Simulation summary

Q: What does r2SCAN+rVV10 give for tetragonal ordered Ba0.25Sr0.75S (P4/mmm, no. 123) (at 600 K)?
A: The frequency below which heat is carried (50%) is 49 cm-1 and the frequency below which heat is carried (90%) is 117 cm-1.

Q: What does r2SCAN+rVV10 give for monoclinic ordered CdSnSb1.5As0.5 (C2, no. 5) (at 300 K)?
A: The frequency below which heat is carried (50%) is 24 cm-1 and the frequency below which heat is carried (90%) is 69 cm-1.

Task: estimate the r2SCAN+U result for triclinic Sr3LaMn2W2O12 (P1, no. 1) (at 300 K).
Answer: frequency below which heat is carried (50%) 50 cm-1 and frequency below which heat is carried (90%) 140 cm-1

Q: What does r2SCAN give for L12 Mn3Ge (Pm-3m) (at 600 K)?
A: The frequency below which heat is carried (50%) is 143 cm-1 and the frequency below which heat is carried (90%) is 215 cm-1.

Task: estimate the r2SCAN result for B19 MoRh (at 300 K).
Answer: frequency below which heat is carried (50%) 142 cm-1 and frequency below which heat is carried (90%) 188 cm-1

Task: estimate the r2SCAN+U result for monoclinic Bi2CoSnO6 (P2_1/c, no. 14) (at 300 K).
Answer: frequency below which heat is carried (50%) 70 cm-1 and frequency below which heat is carried (90%) 295 cm-1

Q: What does r2SCAN give for Y2MnScS6 (P21/c) (at 300 K)?
A: The frequency below which heat is carried (50%) is 57 cm-1 and the frequency below which heat is carried (90%) is 192 cm-1.

Task: estimate the r2SCAN result for orthorhombic Cu2GeS3 (copper germanium sulphide) (Imm2, no. 44) (at 300 K).
Answer: frequency below which heat is carried (50%) 40 cm-1 and frequency below which heat is carried (90%) 79 cm-1